Simulation summary

Task: estimate the r²SCAN+SOC result for tetragonal ordered Ba0.5Sr0.5GaSn (space group P4mm) (constrained to the BaSrGa2Al2 lattice).
Answer: average DOS within approximately ±0.2 eV of the Fermi level 0.642 states/eV per atom

Task: estimate the DFT-LDA result for rhombohedral MgAgCl3 (space group R-3) ((0001) in-plane biaxial strain of +4.5%) (remark: without LO-TO splitting).
Answer: highest phonon wavenumber at q = 0 (without LO–TO splitting) 278 cm⁻¹

Task: estimate the DFT-LDA result for L12 ZrAl3 (space group Pm-3m).
Answer: average DOS within approximately ±0.2 eV of the Fermi level 0.466 states/eV per atom and average vF 7.013 10⁵ m/s

Q: What does HSE12s give for SrCaRh4Sn4 (space group Cmmm) (+1.5% uniaxial strain along [001])?
A: The cell volume per atom is 22.1 Å³ per atom.